L12 Al3Sc Σ5 (210)[001] STGB containing Ni substituted for Sc, 0.89 solute atoms per nm² by DFT-PBEsol (remark: not checked against measurements) -> segregation energy from the same sort of site in bulk Al3Sc (negative if bound) at the most stable site -1.13 eV